Computed values

formula & space group & case & method & remark & result \\
\hline
Mn2Rh2SbPb3 & Pm & - & PBE & - & density of states within about 0.4 eV of the Fermi level 0.567 states/eV per atom; largest spin moment on one atom 3.529 μB \\
stage-2 LiC12 & - & +2.4% uniaxial strain parallel to [1-100] & GFN1-xTB (tight binding) & - & density of states within about 0.4 eV of the Fermi level 0.114 states/eV per atom; energy relative to the unstrained cell 13.86 meV/atom; uniaxial stress, positive in tension 21.37 GPa \\
Co3NiSi8 & C2/m & -3.6% [001] uniaxial strain, lateral dimensions fixed & r2SCAN+rVV10 & - & density of states within about 0.4 eV of the Fermi level 0.238 states/eV per atom; energy relative to the unstrained cell 17.17 meV/atom; uniaxial stress, positive in tension -12.85 GPa \\
CuZn2O3 & C2 & - & PBEsol & doubtful & density of states within about 0.4 eV of the Fermi level 0.451 states/eV per atom; largest spin moment on one atom 0.544 μB \\